Compound & System & Theory & Remark & Result \\
\hline
β-SiC & Ni interstitial (Niᵢ), charge state +1, 1 unpaired electron & HSE06 hybrid DFT & - & on-site force constant of Ni (softest direction) 12.1 eV/Å²; on-site force constant of Ni (intermediate direction) 15.7 eV/Å²; on-site force constant of Ni (stiffest direction) 19.4 eV/Å² \\
ferroelectric orthorhombic HfO₂ & Sc-C pair (Sc_Hf–C_O), lowest-energy configuration for each charge state & HSE06 hybrid DFT & not checked against measurements & lowest principal value of the elastic dipole (positive if it expands the crystal) (charge -1, Fermi level at the valence band top) -1.1 eV; middle principal value of the elastic dipole (positive if it expands the crystal) (charge -1, Fermi level at the valence band top) 14.4 eV; highest principal value of the elastic dipole (positive if it expands the crystal) (charge -1, Fermi level at the valence band top) 17.2 eV \\